Computed values

lithium thallium uranium selenide LiTl2USe4 [P2/m] / r2SCAN+rVV10 / minimum U–Se interatomic distance: 2.66 Å / minimum Li–Se interatomic distance: 2.74 Å / minimum Tl–Se interatomic distance: 3.22 Å
YBiOS2 [P4/nmm] / r2SCAN+rVV10 shifted to the HSE06 gap / long-wavelength limit of the optical refractive index n_∞: 3.44 / optical dielectric constant: 11.8 / refractive index n (λ = 589 nm): 3.97 / long-wavelength birefringence: 1.038 / birefringence at 589 nm: 1.436 / direct-transition absorption onset at α = 1 × 10⁴ cm⁻¹: 1.10 eV
Pa4AmO10 [R-3m] / r2SCAN meta-GGA / minimum Pa–O interatomic distance: 2.14 Å / minimum Am–O interatomic distance: 2.44 Å
Tl3CuCd2F9 [C2/m] / r2SCAN meta-GGA / net magnetization: 0.07 μB per atom
chromium iron carbide Cr21Fe2C6 [Fm-3m] / r2SCAN meta-GGA / magnetic polarization J: 0.005 T / spin polarization at the Fermi level: 36 %
vanadium cobalt arsenide VCoAs [P-62m] / r2SCAN meta-GGA / mean atomic volume: 13.0 Å^3/atom
C6H8N4 [Pna21] / r2SCAN+rVV10 / mean atoms-in-molecules (AIM) charge on C: 0.39 e / mean atoms-in-molecules (AIM) charge on H: 0.35 e / mean atoms-in-molecules (AIM) charge on N: -1.28 e
rubidium beryllium oxide Rb6Be8O11 [P-1] / r2SCAN meta-GGA / electronic band gap at the r2SCAN level without SOC: 3.44 eV
HgTeI [C2/m] / r2SCAN+rVV10 / formation energy from the elements: -0.23 eV atom⁻¹
Zn2CoAsO6 [C2/c] / HSE06 hybrid DFT / computed smallest direct gap: 4.36 eV / computed electronic band gap E_g with SOC included: 4.24 eV
terbium manganese carbide Tb10Mn13C18 [I-43m] / r2SCAN meta-GGA (remark: metallic, and in good metals electrons carry most of the heat) / ratio of bulk to shear moduli (K/G): 1.46 / longitudinal speed of sound: 5.89 km/s / transverse elastic wave velocity v_t: 3.52 km/s / mean acoustic wave velocity: 3.90 km/s / T_Debye: 495 K / lower limit of lattice thermal conductivity: 1.3 W m-1 K-1
Rb2Gd2Te3S [P3m1] / HSE06 hybrid DFT / computed smallest direct gap: 1.82 eV / computed electronic band gap E_g with SOC included: 1.56 eV
barium cadmium gallium fluoride BaCdGaF7 [C2/c] / r2SCAN meta-GGA / DOS effective mass m_d* of the conduction band: 0.56 m_e / effective density of states in the conduction band at 300 K: 1.1e+19 per cm³ / E_CB2 − E_CB1: 0.58 eV / m_h*: 37 m_e / hole DOS effective mass: 15 m_e / hole effective density of states (Nv) at 300 K: 1.4e+21 per cm³
La-Ag-Al compound LaAg3Al2 [Cmmm] / r2SCAN meta-GGA / elastic constant C44: 43.0 GPa / elastic constant C55: 44.9 GPa / elastic constant C66: 41.3 GPa
lithium neptunium vanadium selenide Li3NpV2Se6 [P-1] / r2SCAN shifted to the HSE06 gap / real part of the refractive index at 589 nm with the electric field 30° off the a axis: 2.57 / refractive index at 589 nm for light polarized nearly perpendicular to the ab plane: 2.83 / n(589 nm) at 59° from the b axis: 3.31
Pd-Pt-Au compound Pd5Pt4Au [P4/mmm] / r2SCAN meta-GGA / magnetic polarization J: 0.19 T / spin polarization at the Fermi level: -19 %